Calculated properties

When tetragonal potassium manganate(V) (space group I-42m, tetragonal) is calculated with GGA-PBEsol, the formation enthalpy is -1.7 eV atom⁻¹.
When WCoPt6 (space group Fmmm) is calculated with GGA-PBEsol, the formation enthalpy is -0.2 eV atom⁻¹.
When monoclinic La4Zr3ScBi2Sb2 (space group C2, monoclinic) is calculated with r2SCAN+D3(BJ)-ATM (remark: doubtful: it includes the strain energy of another functional's geometry), the formation enthalpy is -0.8 eV atom⁻¹.
When Sr2Ru4CuSb3 (space group P-4m2) is calculated with r²SCAN, the formation enthalpy is -0.3 eV atom⁻¹.
We ran GGA-PBEsol on orthorhombic VSi2C3 (space group Cmc21, orthorhombic) and found that its formation enthalpy is 0.0 eV atom⁻¹.
When monoclinic CdHgZn2S3Se (space group Cm, monoclinic) is calculated with r²SCAN, the formation enthalpy is -0.7 eV atom⁻¹.
When Zr2InSe4 (space group P2/m) is calculated with MACE-MPA-0 (machine-learned potential), the formation enthalpy is -1.2 eV atom⁻¹.
We ran GGA-PBEsol on trigonal SrCoPdO6 (space group P312, trigonal) and found that its formation enthalpy is -1.2 eV atom⁻¹.